TlInSeTe (Ima2), +2% biaxial strain in the (010) plane, other dimensions held
functional: DFT (PBE)
orientationally averaged effective hole mass (harmonic average): 0.374 mₑ
total energy per atom referenced to zero strain: 4.300 meV atom⁻¹
average in-plane stress (tensile positive): 0.989 GPa

ordered Ge0.5Si0.5O2 (P-6m2, no. 187)
functional: DFT (PBEsol)
remark: doubtful
orientationally averaged effective hole mass (harmonic average): 1.827 mₑ

As2S3 (P-1), -2.25% uniaxial strain along [100], other dimensions held
functional: PBE+D3(BJ)
orientationally averaged effective hole mass (harmonic average): 1.252 mₑ
total energy per atom referenced to zero strain: 1.970 meV atom⁻¹
uniaxial stress σ (positive in tension): -1.161 GPa

CdZrO3 (R3c, no. 161), (10-10) plane strained biaxially by +0.5%
functional: AM05
orientationally averaged effective hole mass (harmonic average): 2.184 mₑ
total energy per atom referenced to zero strain: 0.508 meV atom⁻¹
average in-plane stress (tensile positive): 1.221 GPa

ordered Hf0.5Ti0.5O2 (P2/c, no. 13), [001] axis strained uniaxially by +1%
functional: DFT (PBE)
remark: doubtful
orientationally averaged effective hole mass (harmonic average): 1.691 mₑ

HfSiO4 (I41md, no. 109), pressurized to 15 GPa
functional: revTPSS
orientationally averaged effective hole mass (harmonic average): 1.610 mₑ

Pb2HfTiO6 (Amm2, no. 38)
functional: DFT (PBE)
remark: doubtful
orientationally averaged effective hole mass (harmonic average): 0.552 mₑ

BaPbZr2O6 (Pmm2, no. 25)
functional: AM05
remark: doubtful
orientationally averaged effective hole mass (harmonic average): 1.753 mₑ

SnSi5 (Imm2), at 1.5 GPa
functional: revTPSS
remark: doubtful: the gap is so narrow that the bands may be inverted
orientationally averaged effective hole mass (harmonic average): 0.200 mₑ

SnWO5 (Pmn21, no. 31), -3.6% [001] uniaxial strain, lateral dimensions fixed
functional: DFT (PBEsol)
orientationally averaged effective hole mass (harmonic average): 2.717 mₑ
uniaxial stress σ (positive in tension): -9.544 GPa

GaAlPAs (R3m, no. 160)
functional: PBEsol+D3
orientationally averaged effective hole mass (harmonic average): 0.228 mₑ

Mg2ZnO3 (C2/m, no. 12), (010) plane strained biaxially by -3%
functional: DFT (PBEsol)
orientationally averaged effective hole mass (harmonic average): 1.299 mₑ
total energy per atom referenced to zero strain: 20.59 meV atom⁻¹
average in-plane stress (tensile positive): -11.71 GPa